Computed values

Ca$_{2}$Pd$_{4}$GaGe$_{3}$ (space group P-4m2) | r2SCAN | principal component of the electric field gradient at the calcium site 0.76 ×10²¹ V/m² | calcium electric field gradient (EFG) asymmetry parameter 0.47 | abs(C$_{Q}$) for Ca 0.752 MHz | highest Ca NQR frequency 0.158 MHz | principal component of the electric field gradient at the gallium site -4.30 ×10²¹ V/m² | gallium electric field gradient (EFG) asymmetry parameter 0.00
TiS (space group Pnma) | r2SCAN | principal component of the electric field gradient at the titanium site -1.23 ×10²¹ V/m² | titanium electric field gradient (EFG) asymmetry parameter 0.36 | abs(C$_{Q}$) for Ti 7.34 MHz | highest Ti NQR frequency 1.55 MHz | principal component of the electric field gradient at the sulfur site 1.51 ×10²¹ V/m² | sulfur electric field gradient (EFG) asymmetry parameter 0.07
Ta$_{4}$Ir (space group I4/m) | r2SCAN | principal component of the electric field gradient at the tantalum site 11.4 ×10²¹ V/m² | tantalum electric field gradient (EFG) asymmetry parameter 0.20 | abs(C$_{Q}$) for Ta 877 MHz | highest Ta NQR frequency 187 MHz
Rb$_{4}$AgAuP$_{2}$ (space group C2/m) | r2SCAN+rVV10 | principal component of the electric field gradient at the phosphorus site -3.17 ×10²¹ V/m² | phosphorus electric field gradient (EFG) asymmetry parameter 0.44
Rh$_{5}$GaAl$_{2}$ (space group Pbam) | r2SCAN | principal component of the electric field gradient at the gallium site 3.15 ×10²¹ V/m² | gallium electric field gradient (EFG) asymmetry parameter 0.44 | abs(C$_{Q}$) for Ga 13.0 MHz | highest Ga NQR frequency 6.72 MHz | principal component of the electric field gradient at the aluminum site 1.27 ×10²¹ V/m² | aluminum electric field gradient (EFG) asymmetry parameter 0.04
SrRh2Sb2 (space group C2/m) | r2SCAN | principal component of the electric field gradient at the strontium site -5.92 ×10²¹ V/m² | strontium electric field gradient (EFG) asymmetry parameter 0.59 | abs(C$_{Q}$) for Sr 43.6 MHz | highest Sr NQR frequency 7.06 MHz | principal component of the electric field gradient at the rhodium site 3.75 ×10²¹ V/m² | rhodium electric field gradient (EFG) asymmetry parameter 0.59
Ag2Cr3TaS8 (space group Pmna) | r2SCAN | principal component of the electric field gradient at the silver site -3.84 ×10²¹ V/m² | silver electric field gradient (EFG) asymmetry parameter 0.24 | principal component of the electric field gradient at the tantalum site -8.58 ×10²¹ V/m² | tantalum electric field gradient (EFG) asymmetry parameter 0.32 | abs(C$_{Q}$) for Ta 657 MHz | highest Ta NQR frequency 139 MHz
Hf$_{3}$Zr$_{3}$NiBi$_{2}$ (space group P-62m) | r2SCAN | principal component of the electric field gradient at the hafnium site -10.1 ×10²¹ V/m² | hafnium electric field gradient (EFG) asymmetry parameter 0.25 | abs(C$_{Q}$) for Hf 822 MHz | highest Hf NQR frequency 175 MHz | principal component of the electric field gradient at the zirconium site 6.48 ×10²¹ V/m² | zirconium electric field gradient (EFG) asymmetry parameter 0.82
CaCo$_{2}$As$_{2}$ (space group P4/nmm) | r2SCAN | principal component of the electric field gradient at the calcium site 0.26 ×10²¹ V/m² | calcium electric field gradient (EFG) asymmetry parameter 0.82 | abs(C$_{Q}$) for Ca 0.253 MHz | highest Ca NQR frequency 0.050 MHz
Ca4RhIn (space group C2/c) | r2SCAN | principal component of the electric field gradient at the rhodium site -13.8 ×10²¹ V/m² | rhodium electric field gradient (EFG) asymmetry parameter 0.16 | principal component of the electric field gradient at the indium site -6.98 ×10²¹ V/m² | indium electric field gradient (EFG) asymmetry parameter 0.77 | abs(C$_{Q}$) for In 130 MHz | highest In NQR frequency 20.6 MHz
La$_{2}$Fe$_{2}$Sn$_{2}$C (space group C2/m) | r2SCAN | principal component of the electric field gradient at the tin site 16.8 ×10²¹ V/m² | tin electric field gradient (EFG) asymmetry parameter 0.59 | principal component of the electric field gradient at the carbon site -2.65 ×10²¹ V/m² | carbon electric field gradient (EFG) asymmetry parameter 0.20
BNH$_{3}$F$_{3}$ (space group Pbca) | r2SCAN+rVV10 | principal component of the electric field gradient at the boron site -0.27 ×10²¹ V/m² | boron electric field gradient (EFG) asymmetry parameter 0.24 | abs(C$_{Q}$) for B 0.268 MHz | highest B NQR frequency 0.135 MHz | principal component of the electric field gradient at the nitrogen site -2.64 ×10²¹ V/m² | nitrogen electric field gradient (EFG) asymmetry parameter 0.03
Ra$_{3}$TiS$_{5}$ (space group I4/mcm) | r2SCAN+rVV10 | principal component of the electric field gradient at the titanium site -1.17 ×10²¹ V/m² | titanium electric field gradient (EFG) asymmetry parameter 0.00 | abs(C$_{Q}$) for Ti 7.00 MHz | highest Ti NQR frequency 1.50 MHz
ScCuAl$_{4}$ (space group Cmcm) | r2SCAN | principal component of the electric field gradient at the scandium site 2.00 ×10²¹ V/m² | scandium electric field gradient (EFG) asymmetry parameter 0.51 | abs(C$_{Q}$) for Sc 10.6 MHz | highest Sc NQR frequency 2.22 MHz | principal component of the electric field gradient at the copper site 1.99 ×10²¹ V/m² | copper electric field gradient (EFG) asymmetry parameter 0.07
AgCuGaF$_{6}$ (space group C2/c) | r2SCAN+U | principal component of the electric field gradient at the gallium site -1.90 ×10²¹ V/m² | gallium electric field gradient (EFG) asymmetry parameter 0.81 | abs(C$_{Q}$) for Ga 7.84 MHz | highest Ga NQR frequency 4.33 MHz
Ti3Rh4Au (space group P4/mmm) | r2SCAN | principal component of the electric field gradient at the rhodium site 4.24 ×10²¹ V/m² | rhodium electric field gradient (EFG) asymmetry parameter 0.36
FePd3Al4 (space group P4/mmm) | r2SCAN | principal component of the electric field gradient at the iron site 2.43 ×10²¹ V/m² | iron electric field gradient (EFG) asymmetry parameter 0.00
PbMg(SO$_{4}$)$_{2}$ (space group C2/m) | r2SCAN | principal component of the electric field gradient at the lead site -16.9 ×10²¹ V/m² | lead electric field gradient (EFG) asymmetry parameter 0.00 | principal component of the electric field gradient at the magnesium site -0.88 ×10²¹ V/m² | magnesium electric field gradient (EFG) asymmetry parameter 0.02 | abs(C$_{Q}$) for Mg 4.25 MHz | highest Mg NQR frequency 1.28 MHz
alpha-PbO2-type GeO$_{2}$ | r2SCAN | principal component of the electric field gradient at the germanium site 1.94 ×10²¹ V/m² | germanium electric field gradient (EFG) asymmetry parameter 1 | abs(C$_{Q}$) for Ge 9.21 MHz | highest Ge NQR frequency 1.40 MHz | principal component of the electric field gradient at the oxygen site -13.1 ×10²¹ V/m² | oxygen electric field gradient (EFG) asymmetry parameter 0.40
CaRh2As2 (space group I4/mmm) | r2SCAN | principal component of the electric field gradient at the calcium site -0.77 ×10²¹ V/m² | calcium electric field gradient (EFG) asymmetry parameter 0.00 | abs(C$_{Q}$) for Ca 0.761 MHz | highest Ca NQR frequency 0.163 MHz | principal component of the electric field gradient at the rhodium site -1.00 ×10²¹ V/m² | rhodium electric field gradient (EFG) asymmetry parameter 0.00
TiSn (space group Pnma) | r2SCAN | principal component of the electric field gradient at the titanium site -0.93 ×10²¹ V/m² | titanium electric field gradient (EFG) asymmetry parameter 0.03 | abs(C$_{Q}$) for Ti 5.56 MHz | highest Ti NQR frequency 1.19 MHz | principal component of the electric field gradient at the tin site 8.71 ×10²¹ V/m² | tin electric field gradient (EFG) asymmetry parameter 0.21
Sr$_{3}$FeTc$_{2}$O$_{9}$ (space group P-3m1) | r2SCAN+U | principal component of the electric field gradient at the iron site 0.04 ×10²¹ V/m² | principal component of the electric field gradient at the technetium site -0.30 ×10²¹ V/m² | technetium electric field gradient (EFG) asymmetry parameter 0.00 | abs(C$_{Q}$) for Tc 0.921 MHz | highest Tc NQR frequency 0.154 MHz
EuMnSbF (space group P4/nmm) | r2SCAN | principal component of the electric field gradient at the fluorine site -0.49 ×10²¹ V/m² | fluorine electric field gradient (EFG) asymmetry parameter 0.14
Ce$_{9}$YO$_{20}$ (space group P-1) | r2SCAN | principal component of the electric field gradient at the yttrium site 0.19 ×10²¹ V/m² | yttrium electric field gradient (EFG) asymmetry parameter 0.66
NbNi4Ga (space group C2/m) | r2SCAN | principal component of the electric field gradient at the niobium site -5.04 ×10²¹ V/m² | niobium electric field gradient (EFG) asymmetry parameter 0.86 | abs(C$_{Q}$) for Nb 39.0 MHz | highest Nb NQR frequency 6.09 MHz | principal component of the electric field gradient at the gallium site -4.24 ×10²¹ V/m² | gallium electric field gradient (EFG) asymmetry parameter 0.28
KYZnTe3 (space group Cmcm) | r2SCAN+rVV10 | principal component of the electric field gradient at the zinc site -2.60 ×10²¹ V/m² | zinc electric field gradient (EFG) asymmetry parameter 0.68 | abs(C$_{Q}$) for Zn 7.66 MHz | highest Zn NQR frequency 2.14 MHz
NbRh$_{2}$Al$_{3}$ (space group P4/mmm) | r2SCAN | principal component of the electric field gradient at the niobium site 6.90 ×10²¹ V/m² | niobium electric field gradient (EFG) asymmetry parameter 0.00 | abs(C$_{Q}$) for Nb 53.4 MHz | highest Nb NQR frequency 8.90 MHz | principal component of the electric field gradient at the rhodium site 2.98 ×10²¹ V/m² | rhodium electric field gradient (EFG) asymmetry parameter 0.00
YMgZn (space group P6$_{3}$/mmc) | r2SCAN | principal component of the electric field gradient at the yttrium site -2.87 ×10²¹ V/m² | yttrium electric field gradient (EFG) asymmetry parameter 0.00 | principal component of the electric field gradient at the magnesium site 0.07 ×10²¹ V/m² | magnesium electric field gradient (EFG) asymmetry parameter 0.00 | abs(C$_{Q}$) for Mg 0.336 MHz | highest Mg NQR frequency 0.101 MHz
Cs$_{2}$CuNbS$_{4}$ (space group Fddd) | r2SCAN+rVV10 | principal component of the electric field gradient at the cesium site -2.69 ×10²¹ V/m² | cesium electric field gradient (EFG) asymmetry parameter 0.75 | abs(C$_{Q}$) for Cs 0.223 MHz | highest Cs NQR frequency 0.045 MHz | principal component of the electric field gradient at the copper site -1.41 ×10²¹ V/m² | copper electric field gradient (EFG) asymmetry parameter 0.40
La$_{2}$CoRuSi$_{2}$ (space group P-4m2) | r2SCAN | principal component of the electric field gradient at the silicon site -0.89 ×10²¹ V/m² | silicon electric field gradient (EFG) asymmetry parameter 0.11
Sr$_{2}$P$_{7}$Br (space group P2$_{1}$3) | r2SCAN | principal component of the electric field gradient at the bromine site -4.93 ×10²¹ V/m² | bromine electric field gradient (EFG) asymmetry parameter 0.00 | abs(C$_{Q}$) for Br 36.8 MHz | highest Br NQR frequency 18.4 MHz
Ra$_{2}$YNbO$_{6}$ (space group Fm-3m) | r2SCAN | principal component of the electric field gradient at the radium site 0.00 ×10²¹ V/m² | principal component of the electric field gradient at the yttrium site 0.00 ×10²¹ V/m² | principal component of the electric field gradient at the niobium site 0.00 ×10²¹ V/m² | principal component of the electric field gradient at the oxygen site -0.43 ×10²¹ V/m² | oxygen electric field gradient (EFG) asymmetry parameter 0.00 | abs(C$_{Q}$) for O 0.264 MHz